crystal & space group & theory & net magnetic moment μ [μ_B/atom] \\
\hline
monoclinic Bi2IrO5 & Pm & r2SCAN+rVV10 & 0.00 \\